compound  symmetry  system  functional  remark  result
HgMg2S2Te  No. 44  -  DFT (PBEsol)  -  Debye temperature (elastic) 203.9 K; mh* (harmonic average over directions) 0.608 m0
MnCr4Ir4  Imm2  -  MACE-MPA-0 (machine-learned potential)  not the ground state; without LO-TO splitting  maximum zone-center phonon frequency (no LO-TO splitting) 202 cm⁻¹
In3NP2  No. 156  -1.6% equibiaxial strain in (0001)  r2SCAN meta-GGA  -  (0001) out-of-plane strain 0.942 %
La3Zn2Cd4  C2/m  -  DFT (PBEsol)  -  mass density 7.617 g cm⁻³; mean nearest-neighbour (NN) spacing 2.957 Å; lattice parameter a 10.98 Å; unit cell dimension b 4.915 Å; length of lattice vector c 9.177 Å; conventional unit-cell parameter β 118.7 °
Al2Hg4Y3  No. 12  in the Y3Zn4Al2 lattice  MS0  -  DOS within ~0.2 eV of EF 0.441 states/eV per atom
In2Pd5  No. 66  -  r2SCAN+rVV10  -  E_form -0.49 eV/atom
Ga3Al3S6TeSe2  No. 8  +3% equibiaxial strain in (001)  r2SCANh  -  calculated electronic band gap 1.57 eV
PtTbAs  No. 131  -  SevenNet-0 (machine-learned potential)  -  relative energy E_rel (reference: F-43m ordering) 188.1 meV atom⁻¹